First-principles data

- Nb2PtCo3 (R-3m): PBEsol+DMFT maximum long-time d-shell magnetic moment in the paramagnetic phase 0.343 μB, largest instantaneous d-electron local moment 1.761 μB, ratio of the quasiparticle effective mass to the band mass 1.427
- NdGeSi (Cmcm, no. 63): r2SCAN meta-GGA formation energy per atom -0.55 eV atom⁻¹
- SrCaS4 (P4/nbm, no. 125): r2SCAN meta-GGA CBM effective mass 0.56 mₑ
- FeAlSn (I4mm, no. 107): MN15-L magnetic moment 0.44 Bohr magnetons per atom